Simulation summary

| Crystal | System | Theory | Remark | Result |
|---|---|---|---|---|
| non-crystalline Ga-Zn oxide of metal composition Ga:Zn = 1:2 | Zn atom (bonded to 4 O; to 5 O without the defect; 3.87 Å from the defect) at interstitial H (charge -1; as a hydroxyl; nearest metals Zn at 2.3 Å, Zn at 2.4 Å, Zn at 2.6 Å, Zn at 2.7 Å and Ga at 3.0 Å) | LAK on r2SCAN geometries | such values missed their lab check; a learned potential made the glass; metals trap two of the electrons, and in HSE06 such forms are almost never as stable as charge +1; includes a lasting rearrangement of the glass | C_Q(⁶⁷Zn) 33.1 MHz |
| non-crystalline Ga-Zn oxide of metal composition Ga:Zn = 1:5 | Zn atom (bonded to 4 O; 3.61 Å from the defect) at interstitial H (charge -1; as H on metal; nearest metals Zn at 1.6 Å, Zn at 1.7 Å, Zn at 2.5 Å, Zn at 3.0 Å and Ga at 3.0 Å) | r²SCAN | such values missed their lab check; a learned potential made the glass; usually not the lowest form at this charge; includes a lasting rearrangement of the glass | C_Q(⁶⁷Zn) 11.7 MHz; electric-field-gradient (EFG) asymmetry η 0.58 |